DFT results

Crystal  Space group  Case  Functional  Remark  Result
YTi2Ir2  Fmmm  -  PBEsol+DMFT  -  maximum dynamically screened moment of a d shell in the paramagnetic state 0.124 Bohr magnetons; largest instantaneous d-shell magnetic moment 1.584 Bohr magnetons; effective mass enhancement 1.088
Ti3NiN  Cmcm  -  PBEsol+DMFT  -  maximum dynamically screened moment of a d shell in the paramagnetic state 0.126 Bohr magnetons; largest instantaneous d-shell magnetic moment 1.591 Bohr magnetons; effective mass enhancement 1.227
Hf2VS3Se3  P3m1  at the lattice parameters of Hf2SnS3Se3  PBEsol+DMFT  -  maximum dynamically screened moment of a d shell in the paramagnetic state 1.544 Bohr magnetons; largest instantaneous d-shell magnetic moment 2.192 Bohr magnetons; effective mass enhancement 2.590
MnRh2In  R-3m  -  PBEsol+DMFT  -  maximum dynamically screened moment of a d shell in the paramagnetic state 4.031 Bohr magnetons; largest instantaneous d-shell magnetic moment 4.129 Bohr magnetons
Fe3Zn  Pm-3m  -  PBEsol+DMFT  -  maximum dynamically screened moment of a d shell in the paramagnetic state 1.898 Bohr magnetons; largest instantaneous d-shell magnetic moment 2.381 Bohr magnetons
Ti3C2  R3m  -  PBEsol+DMFT  -  maximum dynamically screened moment of a d shell in the paramagnetic state 0.111 Bohr magnetons; largest instantaneous d-shell magnetic moment 1.550 Bohr magnetons; effective mass enhancement 1.115
Sr2CuO3  Immm  -2% uniaxial strain along [001]  PBEsol+DMFT  doubtful: the run may have ended in a false, metastable or unconverged electronic or spin state  maximum dynamically screened moment of a d shell in the paramagnetic state 0.114 Bohr magnetons; effective mass enhancement 1.515
BaFeO3  Pm-3m  -  PBEsol+DMFT  -  maximum dynamically screened moment of a d shell in the paramagnetic state 3.752 Bohr magnetons; largest instantaneous d-shell magnetic moment 3.914 Bohr magnetons
CoAu  P4/nmm  -  PBEsol+DMFT  -  maximum dynamically screened moment of a d shell in the paramagnetic state 1.233 Bohr magnetons; largest instantaneous d-shell magnetic moment 1.740 Bohr magnetons; effective mass enhancement 3.874
3R-niobium(IV) selenide  -  -  PBEsol+DMFT  -  maximum dynamically screened moment of a d shell in the paramagnetic state 0.274 Bohr magnetons; largest instantaneous d-shell magnetic moment 1.714 Bohr magnetons; effective mass enhancement 1.194
YNiSi2  Amm2  -  PBEsol+DMFT  -  maximum dynamically screened moment of a d shell in the paramagnetic state 0.047 Bohr magnetons; largest instantaneous d-shell magnetic moment 0.956 Bohr magnetons; effective mass enhancement 1.079
FeCo2In3Ga  C2/m  -  PBEsol+DMFT  -  maximum dynamically screened moment of a d shell in the paramagnetic state 1.000 Bohr magnetons; largest instantaneous d-shell magnetic moment 2.000 Bohr magnetons; effective mass enhancement 1.938
Fe4Al3  I4/mmm  -  PBEsol+DMFT  -  maximum dynamically screened moment of a d shell in the paramagnetic state 1.551 Bohr magnetons; largest instantaneous d-shell magnetic moment 2.204 Bohr magnetons; effective mass enhancement 3.683
VCo3Al2  P4/mmm  -  PBEsol+DMFT  -  maximum dynamically screened moment of a d shell in the paramagnetic state 0.445 Bohr magnetons; largest instantaneous d-shell magnetic moment 1.891 Bohr magnetons; effective mass enhancement 1.668
TiAuAl2  P4/mmm  -  PBEsol+DMFT  -  maximum dynamically screened moment of a d shell in the paramagnetic state 0.181 Bohr magnetons; largest instantaneous d-shell magnetic moment 1.668 Bohr magnetons; effective mass enhancement 1.157
TiZn  P4/mmm  -  PBEsol+DMFT  -  maximum dynamically screened moment of a d shell in the paramagnetic state 0.448 Bohr magnetons; largest instantaneous d-shell magnetic moment 1.772 Bohr magnetons; effective mass enhancement 1.487